Simulation summary

lithium niobium oxide (Li3NbO4) (I4/mmm, No. 139), +0.75% equibiaxial strain in (110) by PBEsol (remark: doubtful) → average high-frequency dielectric constant 4.910, directionally averaged long-wavelength refractive index 2.216
MgTlSbCl6 (P312, No. 149) by LDA (remark: doubtful: it relaxed to a cell whose proportions differ from the given one's by over 8%) → mean atomic volume 27.8 Å^3/atom
RbIBr2 (P63/mmc, No. 194) by BEEF-vdW (remark: doubtful: it relaxed to a cell whose proportions differ from the given one's by over 8%) → hole conductivity effective mass (directional harmonic mean) 2.406 m_0, stiffness matrix element C11 7.29 GPa, stiffness matrix element C12 5.28 GPa, stiffness matrix element C13 8.04 GPa, stiffness matrix element C33 19.00 GPa
cesium silver oxide (CsAgO2) (C2/c, No. 15) by r2SCAN → mean atomic volume 24.6 Å^3/atom
Hf6TeSe3 (Amm2) by HSE12 → D(E) averaged from about 0.2 eV below to about 0.2 eV above E_F 0.140 states/eV per atom
Au8SeF6 (R-3, No. 148), fixed Au8SF6 cell by LDA → D(E) averaged from about 0.4 eV below to about 0.4 eV above E_F 0.210 states/eV per atom
VIr2Rh (P4/mmm) by BEEF-vdW → Debye temperature from elastic constants 472.8 K
zirconium vanadium nitride (Zr2VN3) (Amm2, No. 38), fixed Nb2VN3 cell by PBEsol → EPC constant λ 0.522, 300 K electron mean free path 4.413 nm
Pt2SO (Fmmm, No. 69) by rSCAN → D(E) averaged from about 0.4 eV below to about 0.4 eV above E_F 0.152 states/eV per atom
Sr2SnO2SeS (Cm, No. 8), -1% equibiaxial strain in (100) by HSE06 → calculated electronic band gap 3.12 eV
AgGa2Al5 intermetallic (Fmmm, No. 69) by PET-MAD-S 1.6 (machine-learned potential) → mean atomic volume 16.1 Å^3/atom
barium strontium manganese oxide (Ba2SrMn2O8) (R-3m, No. 166) by PBEsol → maximum local spin moment 1.436 Bohr magnetons
zircon-type CaCrO4 by r2SCAN → compression modulus 80 GPa [expt.: bulk modulus = 103.7 GPa]
NaAuZn2Sn intermetallic (I4mm, No. 107) by PBEsol (remark: without LO-TO splitting) → ω_max(Γ) 180 cm^-1
ordered Mg0.5Hg0.5SnAs1.5P0.5 (P1, No. 1) by LDA → mean atomic volume 26.8 Å^3/atom
lead gallium aluminum selenide (PbGaAlSe4) (P4/nbm, No. 125) by HSE06 → lowest optical-branch frequency at the BZ center (negative for an imaginary mode) 14.48 cm^-1
BaYSe2F (P4/mmm, No. 123), -2% equibiaxial strain in (001) by rev-vdW-DF2 → calculated electronic band gap 1.38 eV
AuCu2PSe4 (I-42m, No. 121) by WC → mean atomic volume 21.4 Å^3/atom
alpha-quartz SiO2, uniaxial strain ∥ [0001]: +0.5% by SOGGA11-X → calculated electronic band gap 9.62 eV [expt.: unstrained SiO2 (α-quartz, P3121): band gap = 8.9 eV]
TaRu3 (I4/mmm) by optB86b-vdW → formation enthalpy -0.13 eV/atom
BeZn3S2Se2 (Cmm2, No. 35) by AK13 → average high-frequency dielectric constant 5.163, directionally averaged long-wavelength refractive index 2.272
ordered Mg0.5Cd0.25Zn0.25O (Pmmm, No. 47) by rVV10 → lowest optical-branch frequency at the BZ center (negative for an imaginary mode) 110.4 cm^-1
ordered Ga0.5Al0.5P0.25Sb0.75 (Pmm2, No. 25) by PET-MAD-S 1.6 (machine-learned potential) → mean atomic volume 26.7 Å^3/atom
yttrium copper oxide (Y3CuO6) (P-1, No. 2) by r2SCAN (remark: doubtful) → hole conductivity effective mass (directional harmonic mean) 1.409 m_0
HfTi2Cu3 intermetallic (P-3m1, No. 164), fixed HfTi2Zn3 cell by MS-B86bl → D(E) averaged from about 0.2 eV below to about 0.2 eV above E_F 0.663 states/eV per atom, spin polarization near E_F 7.78 %, maximum local spin moment 0.879 Bohr magnetons
potassium platinum hydride (K2PtH4) (I4/mmm, No. 139) by HSE06 → lattice parameter along the a axis 5.810 Å, lattice constant c 7.725 Å, crystallographic density D_x 3.532 g/cm³, mean NN distance 1.992 Å
ordered In0.5Ga0.5S0.75Se0.25 (R3m, No. 160) by SevenNet-0+D3(BJ) (machine-learned potential) → compression modulus 34 GPa
NiCo2Sn2 intermetallic (P-6m2, No. 187) by HSE12 (remark: not the ground state) → calculated electronic band gap 0.00 eV
ordered LiMg0.5Hg0.5F3 (R3, No. 146) by r2SCAN → mean atomic volume 11.1 Å^3/atom
TiNb2Au9 intermetallic (P-3m1, No. 164) by PBEsol+SOC (remark: doubtful: a missing or small moment may come from starting with too little spin, or none) → D(E) averaged from about 0.4 eV below to about 0.4 eV above E_F 1.587 states/eV per atom, maximum local spin moment 0.001 Bohr magnetons
HgTl2PbCl4 (C2/m), -1% biaxial strain in the (100) plane by r2SCAN → lowest optical-branch frequency at the BZ center (negative for an imaginary mode) 20.31 cm^-1, average high-frequency dielectric constant 4.669, directionally averaged long-wavelength refractive index 2.161
BaCuGa intermetallic (P4/nmm, No. 129) by HISS → calculated electronic band gap 0.00 eV